According to RPBE, Mn diffusion along the Σ11 (113)[1-10] symmetric tilt grain boundary in fcc Rh (remark: the same calculation in r2SCAN missed its lab check) has an E$_{m}$(Mn_Rh–V_Rh) along [1-10] of 0.81 eV, an E$_{m}$(Mn_Rh–V_Rh) along [33-2] of 1.58 eV, a migration energy of the Mn interstitial or interstitialcy along [1-10] of 1.75 eV and a migration energy of the Mn interstitial or interstitialcy along [33-2] of 1.75 eV.